Computed values

r2SCAN predicts that a Ga atom (bonded to 5 O; 3.76 Å from the defect) at interstitial H (charge -1; as a hydroxyl; nearest metals Ga at 2.5 Å, In at 2.7 Å, Zn at 3.0 Å, In at 3.4 Å and In at 3.5 Å) in amorphous InGaZnO4 (cooled at 270 K/ps) (remark: such values missed their lab check; a learned potential made the glass; it may ionize in a larger cell; metals trap two of the electrons, and in HSE06 such forms are almost never as stable as charge +1) has a NQCC C_Q for Ga-71 of -7.3 MHz and an asymmetry parameter η of the electric field gradient tensor of 0.70.